Calculated properties

When CaCu4In (F-43m) is calculated with vdW-DF-C09, the electronic DOS in a window of about ±0.4 eV centered on the Fermi energy is 0.424 states/eV per atom. When Hf$_3$Nb$_3$Pd$_4$Al$_6$ (No. 38) is calculated with HSE, the electronic DOS in a window of about ±0.4 eV centered on the Fermi energy is 0.415 states/eV per atom and the Hf$_3$Pd$_2$Al$_3$–Nb$_3$Pd$_2$Al$_3$ mixing energy (P$\bar{6}$2m endmembers as reference) is 18.81 meV per atom. When a $\mathrm{v_{Ru}}^{×}$ center in TaRuCoZn (No. 216) (periodic cell with 32 atoms) is calculated with HSE, the electronic DOS in a window of about ±0.4 eV centered on the Fermi energy is 0.226 states/eV per atom. We ran r²SCAN on a $\mathrm{Nb_{Al}}^{×}$ center in Nb$_2$V$_3$Al (No. 166) (periodic cell with 24 atoms) and found that its electronic DOS in a window of about ±0.4 eV centered on the Fermi energy is 0.999 states/eV per atom. When Ti8C5 (R-3m) is calculated with optB88-vdW, the electronic DOS in a window of about ±0.4 eV centered on the Fermi energy is 0.532 states/eV per atom. When Nb substituting for Zr in Hf2Zr2Al3 (P6/mmm) (1 in 12) is calculated with HISS, the electronic DOS in a window of about ±0.4 eV centered on the Fermi energy is 0.376 states/eV per atom. When Pt$_2$Ni$_5$Al$_7$ (No. 10) is calculated with r2SCAN+SOC, the electronic DOS in a window of about ±0.4 eV centered on the Fermi energy is 0.389 states/eV per atom. We ran r2SCAN+D3(BJ) on Sn$_4$Ge$_3$ (No. 1) and found that its electronic DOS in a window of about ±0.4 eV centered on the Fermi energy is 0.080 states/eV per atom. We ran r²SCAN on Mg$_3$ScZn$_8$ (No. 156) and found that its electronic DOS in a window of about ±0.4 eV centered on the Fermi energy is 0.326 states/eV per atom. When La5Pb3C (P63/mcm) is calculated with r2SCAN+SOC, the electronic DOS in a window of about ±0.4 eV centered on the Fermi energy is 0.740 states/eV per atom. When Hf12Zn11CoN4 (R3m) is calculated with r²SCAN (remark: doubtful: the average over energy may be far from the value at the Fermi level itself, and can even change the other way), the electronic DOS in a window of about ±0.4 eV centered on the Fermi energy is 0.535 states/eV per atom. When a $\mathrm{C_{Ge}}^{×}$ center (site 3 of 6) in Ge$_6$Si$_5$C$_3$ (No. 8) (periodic cell with 28 atoms) is calculated with GGA-PBEsol, the electronic DOS in a window of about ±0.4 eV centered on the Fermi energy is 0.090 states/eV per atom. We ran GGA-PBEsol on a $\mathrm{v_{Th}}^{×}$ center in ThIr$_2$Ge$_2$ (No. 129) (periodic cell with 40 atoms) and found that its electronic DOS in a window of about ±0.4 eV centered on the Fermi energy is 0.497 states/eV per atom. When a $\mathrm{Cl_{O}}$ center in LaCuO$_3$ (No. 167) (substitution level 1/24) is calculated with HISS (remark: doubtful: the cell isn't fully relaxed), the electronic DOS in a window of about ±0.4 eV centered on the Fermi energy is 0.074 states/eV per atom. We ran SOGGA on La$_4$RuZn$_3$ (No. 69) and found that its electronic DOS in a window of about ±0.4 eV centered on the Fermi energy is 0.808 states/eV per atom. We ran vdW-DF on a $\mathrm{v_{La}}^{×}$ center in La$_2$PdZnAs$_2$O$_2$ (No. 115) (periodic cell with 32 atoms) and found that its electronic DOS in a window of about ±0.4 eV centered on the Fermi energy is 0.376 states/eV per atom. We ran DFT-LDA on Mg12In3Bi (P4/mmm) (remark: doubtful) and found that its electronic DOS in a window of about ±0.4 eV centered on the Fermi energy is 0.362 states/eV per atom. When MoCuAl$_2$ (No. 65) is calculated with DFT-LDA, the electronic DOS in a window of about ±0.4 eV centered on the Fermi energy is 0.398 states/eV per atom. We ran GGA-PBEsol on Mn$_2$Fe$_3$Pt$_3$Ni$_8$ (No. 6) and found that its electronic DOS in a window of about ±0.4 eV centered on the Fermi energy is 0.992 states/eV per atom, its near-E$_F$ spin polarization is -19.26 % and its highest spin moment of any atom is 3.327 μ_B. When Sr$_2$NiCuP$_2$ (No. 187) is calculated with vdW-DF-cx, the electronic DOS in a window of about ±0.4 eV centered on the Fermi energy is 0.442 states/eV per atom. We ran r2SCAN-L on a $\mathrm{Zr_{Pd}}^{×}$ center (site 3 of 4) in MgZr$_2$Pd$_9$ (No. 123) (periodic cell with 24 atoms) and found that its electronic DOS in a window of about ±0.4 eV centered on the Fermi energy is 0.451 states/eV per atom. When L11 PdAg is calculated with rev-vdW-DF2, the electronic DOS in a window of about ±0.4 eV centered on the Fermi energy is 0.495 states/eV per atom. When a $\mathrm{Be_{Si}}$ center in Hf$_3$Si$_2$ (No. 127) (substitution level 1/12) is calculated with HISS, the electronic DOS in a window of about ±0.4 eV centered on the Fermi energy is 0.499 states/eV per atom. We ran optB88-vdW on a $\mathrm{Cr_{Ni}}$ center in Ni (substitution level 1/27) and found that its electronic DOS in a window of about ±0.4 eV centered on the Fermi energy is 1.591 states/eV per atom, its near-E$_F$ spin polarization is -39.52 % and its highest spin moment of any atom is 1.219 μ_B.